Calculated properties

ZrTiHfS3Se3 (R3) by rev-vdW-DF2 -> Hf2ZrS3Se3–Ti2ZrS3Se3 mixing energy (R3 endmembers as reference) 6.772 meV/atom